Computed values

Calculations on the formation of [TiF4(H2O)2]⁻ from [TiF3(H2O)3] and F⁻ in water with release of H2O with LC-ωPBE-D3(BJ)/SMD//B3LYP-D4 with no outer waters (remark: the same calculation in ωB97M-V/SMD missed its lab check; the method's mean absolute error on like measurements is 8.8 log units) yield a log K for binding at 25 °C of 13.4. Calculations on In on Sn's site in rutile SnO2 (P42/mnm) (in its lowest form at each charge) with DD-r2SCAN (remark: not checked against measurements) yield a lowest principal elastic dipole moment at charge -1 and E_F = E_v (positive sign: defect expands the lattice) of 4.6 eV, a P_2 (principal elastic dipole components ordered P_1 ≤ P_2 ≤ P_3, positive = expansive), q = -1, E_F = E_VBM of 7.5 eV and a largest principal value of the elastic dipole tensor in charge state -1 with the Fermi level at the VBM (positive for lattice expansion) of 8.6 eV. Calculations on N on O's site in beta-Ga2O3 (C2/m) (threefold (two tetrahedral Ga neighbors) O site, charge -1, no free-carrier scattering, 1e20 defects/cm³, 300 K, relaxation-time approximation) with HSE06 (partly with r2SCAN force constants) + T-matrix and Boltzmann transport (remark: the same calculation in r2SCAN missed its lab check on dopants that give free carriers; the defect's scattering is probably a little low) yield a cut-off frequency below which phonon modes account for 50% of the lattice heat conduction of 2.2 THz and a phonon mean free path at 50% cumulative thermal conductivity of 77 nm. With r²SCAN, we obtain for an O atom (bonded to 2 In and 1 Ga; to 2 In, 1 Ga and 1 Zn without the defect; 2.81 Å from the defect) at an O vacancy holding two H (charge +2; as one H on metal and a hydroxyl; the missing O was bonded to 2 In, 1 Ga and 1 Zn; nearest metals In at 1.6 Å, Ga at 2.4 Å, In at 2.5 Å, Zn at 2.8 Å and In at 3.7 Å) in non-crystalline In–Ga–Zn oxide with [In]:[Ga]:[Zn] = 4:1:1 (remark: not checked against measurements; a learned potential made the glass; without the cell's charged background, about 0.2 eV higher per unit of positive charge; with the core hole its sign may differ) an initial-state chemical shift of the O 1s binding energy from its mean in the defect-free film of 0.23 eV and an initial-state O 1s core-level binding energy shift relative to the same atom in the defect-free structure of -0.04 eV. Calculations on brookite TiO2(001) (Pbca, free-standing slab, 6 cation layers) (indexed on a 9.2 × 5.4 × 5.1 Å cell, with 1 × (O replaced by 2 F) on each face per 50 Å² cell) with one-shot HSE06 on r2SCAN+rVV10 orbitals and geometries (remark: not checked against measurements; the k-mesh can miss a band edge) yield an ionisation potential averaged over the two faces of 8.45 eV. Calculations on Mg2Ni3Si (R-3m) (r2SCAN structure) with PBEsol + Boltzmann transport with a constant relaxation time (remark: the same calculation in r2SCAN missed its lab check on Hall coefficients for a constant mean free path; a component's sign depends on the scattering that is assumed; so anisotropic that a polycrystal's value can lie far from the mean) yield an ordinary Hall coefficient for B ∥ a and ω_cτ ≪ 1 at 295 K (R_H < 0 for electrons) of -0.899 ×10⁻¹⁰ m³/C, a normal Hall coefficient at 295 K in a weak magnetic field parallel to c (negative for n-type conduction) of 1.78 ×10⁻¹⁰ m³/C and a direction-averaged ordinary low-field Hall coefficient R_H at 295 K (negative for electrons) of -0.007 ×10⁻¹⁰ m³/C. With r2SCAN+rVV10, we obtain for Ge on Mo's site in 2H-MoS2 (P63/mmc) (remark: the spin is unsure) an unpaired electron count at charge -1 of 1, an unpaired electron count at charge -2 of 0.0 and an on-site magnetic moment of Ge in the -1 charge state, integrated over the PAW sphere of 0.01 μB. With a mean-field microkinetic model on RPBE//rev-vdW-DF2 (worse than guessing on published processes), we obtain for thermal ALD of TiSi on Si-terminated TiSi(210) (axes b < c < a) from TiCl4, then SiH4 (doses: 10 Pa for 2 s then 100 Pa for 10 s, with 5 s purges) (remark: this model missed its lab check; some by-products' volatility is assumed; no growth of TiSi; that may be false, as this functional puts deposition too far uphill) a net number of Si atoms deposited per unit area per cycle at 100 °C of 0.00 atoms/nm², a net number of Ti atoms deposited per unit area per cycle at 100 °C of 0.00 atoms/nm², a net number of Si atoms deposited per unit area per cycle at 200 °C of 0.00 atoms/nm², a net number of Ti atoms deposited per unit area per cycle at 200 °C of 0.00 atoms/nm², a net number of Si atoms deposited per unit area per cycle at 300 °C of 0.00 atoms/nm² and a net number of Ti atoms deposited per unit area per cycle at 300 °C of 0.00 atoms/nm². With RPBE, we obtain for Ta self-diffusion in bulk bcc Ta (remark: the same calculation in r2SCAN missed its lab check) a vacancy formation energy of Ta of 2.85 eV and a Ta self-interstitial atom formation energy of 4.86 eV. Calculations on the gas-phase ion-pair formation e⁻ + Hf(MeCp)Me(OMe) → Hf(MeCp)Me⁺ + OCH3⁻ + e⁻ with ωB97M-V//ωB97X-D3(BJ) (remark: not checked against measurements) yield a 0 K thermochemical threshold energy of 9.66 eV. Calculations on AlH(CH3)I* → AlHI* + CH3* on Al-terminated Al3Ta(110) with rev-vdW-DF2 (remark: the saddle has no imaginary mode on a rigid slab) yield a transition-state Al–C bond length for the bond being broken of 3.49 angstrom, a net Bader charge on the adsorbate in the activated complex of -1.31 e and a ZPE correction to the forward barrier of -0.04 eV. Calculations on a regular Si-O bond near the interface of SiO2 on the polar faces of 4H-SiC (0.1 Å into the amorphous SiO2 from interface 1, the Si face, (0001), of 4H-SiC against SiO2, total charge 0, reaction: Si-O + H2 → Si-H + H-O) with r2SCAN + transition-state theory with a kT/h prefactor (remark: one path at one site in one model; not checked against measurements) yield a base-10 logarithm of the reverse rate constant (s⁻¹) including zero-point energy at 125 °C of 4.8 and a base-10 logarithm of the reverse rate constant (s⁻¹) including zero-point energy at 400 °C of 8.3.